HSE06 run on S on Si's site near the interface of pseudomorphic Si0.75Ge0.25 on Si(001), depth in Si = 3.4 Å, relative to interface 1 (remark: one site in one model; shallow levels aren't counted) finished: stable defect charge at EF − EV = 0, with EV that of Si₀.₇₅Ge₀.₂₅ = 2 e, q (EF at Si₀.₇₅Ge₀.₂₅ CBM) = 0.00 e
r²SCAN run on an O vacancy with added H near the interface of SiO2 on Si0.75Ge0.25(001) strained to Si, 1.8 Å into the amorphous SiO2 from interface 1 (remark: one site in one model; shallow levels aren't counted; its depth differs with its charge) finished: stable defect charge at EF − EV = 0, with EV that of Si₀.₇₅Ge₀.₂₅ = 1 e, q (EF at Si₀.₇₅Ge₀.₂₅ CBM) = -1 e